First-principles data

With r²SCAN, we obtain for Ni segregated at the Σ3 (112)[1-10] symmetric tilt grain boundary in fcc Cu (substitutional at a Cu site 1.1 Å from the GB plane, one solute per 0.63 nm²) (remark: this method missed its lab check) an energy of the segregated solute minus that of the solute on a substitutional site in bulk Cu of 0.04 eV.

Calculations on water attack on cluster-modeled SiCN (Si(CH2SiH3)(OH)2-NHSiH3) with Si-N bond rupture in aqueous solution (direct pathway with no adduct intermediate, in pure water, 3 extra water molecules treated explicitly) with ωB97M-V/SMD//B3LYP-D4 (remark: this method missed its lab check) yield an electronic energy change on forming the reactant complex from the isolated reactants of -41.1 kJ/mol, an electronic energy of the transition state relative to the separated reactants (Si-O forms, Si-N breaks and 3 H transfers) of 37.6 kJ/mol and an electronic energy of the exit-channel complex relative to the separated-reactant asymptote of -73.4 kJ/mol.

With r2SCAN+rVV10, we obtain for Mo(C6H6)2 over Ru(0001) partly covered by a (2×2) O adlayer of one-quarter monolayer in hcp threefold hollows (coverage 0.99 per nm², reacted: split into MoC6H6 (on O and Ru) and C6H6 (unbound), 6 Mo-C bonds opened) (remark: not checked against measurements; other products may be lower) a reactive adsorption energy E_ads vs. gas-phase adsorbate (more negative = stronger binding) of -2.84 eV.

Calculations on the reaction AsH3(g) → AsH2* + H* (dissociative adsorption; AsH2 goes to the In atom and H to the P atom) at two top atoms that surface each other across a trough (bare In and bare P) on clean (110) surface of InP (1.47 nm² surface cell) with RPBE//r2SCAN+rVV10 (remark: not checked against measurements) yield a reactant adsorption energy (negative if bound) of -0.09 eV and an energy change on forming the product from the separated reactants of -0.20 eV.

With r2SCAN+rVV10, we obtain for the reaction GeH4 → GeH3* + H* (opening one of the surface's Si-O bonds) on a-SiO2 in the dried state (surface concentration of free OH: 1.4/nm²) with Si sites that are strained and exposed (1.45 nm² surface unit cell) (remark: one patch of a glass that a learned potential made; the slab has a lower form) a Ge–O separation at the saddle point for the bond that forms of 2.18 angstrom, a H–Si separation at the saddle point for the bond that forms of 1.57 angstrom, a Ge–H separation at the saddle point for the bond that breaks of 1.83 angstrom, an O–Si separation at the saddle point for the bond that breaks of 1.88 angstrom, a lower limit of the transition-state imaginary frequency of 203 cm-1 and a zero-point vibrational energy (ZPVE) correction to the transition-state energy vs separated reactants of 0.07 eV.

Calculations on the reaction 1/2 [RhCl(PF3)2]2(g) + 4/3 Al(CH3)3(g) → RhAl(s) + 1/3 AlCl3(g) + 2 PF3(g) + 4 CH3(g) with ωB97M(2) with measured sublimation enthalpies and rev-vdW-DF2's formation energy of the solid (remark: the same calculation in ωB97M-V missed its lab check) yield a ΔH_298K for the reaction of 4.96 eV.

With HSE, we obtain for a vacancy (VGe) in Ge (germanium) (at the measured lattice, charge -3, spin 1/2, about C1 symmetry, nucleus: Ge with 4 Ge at 2.46 to 2.53 Å, 2.53 Å from the atom with the most spin) (remark: probably depends on the cell's size; sensitive to the k-mesh; rough, as it's sensitive to the k-mesh; the isotropic part lacks core polarization) an isotropic component of the germanium-73 hyperfine tensor of -22.6 MHz and a ⁷³Ge axial hyperfine parameter b (defined by A∥ = a + 2b) of -3.27 MHz.

With HSE, we obtain for manganese on a lattice site (MnSi) in Si (silicon) (most stable geometry for each charge state) an acceptor level (0/-) above E_v of 0.63 eV, a shift per unit pressure of the (0/-1) defect level measured from the valence band edge, E_T − E_V of 2 meV/GPa and a pressure coefficient of the (0/-1) transition level relative to the conduction band, as depth below the CBM of -20 meV/GPa. As measured, Si (Fd-3m) has a defect level below the conduction band of 0.43 eV (for Mn, acceptor, substitutional).

With LAK on r2SCAN geometries, we obtain for an In atom (bonded to 5 O at 2.06 to 2.28 Å) in amorphous oxide with a metal composition of In:Ga:Zn = 2:1:2 (non-defective cell, melt-quench realization 4) (remark: such values missed their lab check, which had only other elements; a learned potential made the glass) a C_Q (e²qQ/h) of ¹¹⁵In of 240 MHz.

With r2SCAN+rVV10, we obtain for one Al atom on free-standing monolayer 1T-ZrS2 with two S vacancies, one in each face and as close as they can be (where it lands) (remark: this method missed its lab check) an atom-to-midplane distance of the sheet of 1.70 angstrom.

With r2SCAN+rVV10, we obtain for ZrO2 (polar orthorhombic Pca2₁) doped with Al on 6.25% of the cation sublattice and charge-balanced by vacancies on 1.56% of O sites ((111) epitaxial film, 0% biaxial strain, alloy modeled by one Zr30Al2O63 SQS) an average QTAIM atomic charge of Al of 2.59 e, an average QTAIM atomic charge of Zr of 2.69 e and an average QTAIM atomic charge of O of -1.36 e.

With r2SCAN+rVV10, we obtain for the reaction [C4H10O3P]H* + HfCl4 → [C4H10O3P]HfCl3* + HCl at a full inhibitor layer of butylphosphonic acid (bound by BuPO3H2 + OH* → PC4H10O3* + H2O; 3.3 per nm²) on a-HfO2 slab with 6.7 surface OH per nm² (1.19 nm² surface unit cell) (remark: not checked against measurements; an unconfirmed saddle; one patch of a glass that a learned potential made) an energy of the transition state with respect to the separated reactants of -0.78 eV and an E_TS − E_IS, with the adsorbed state as initial state (IS) of 0.52 eV.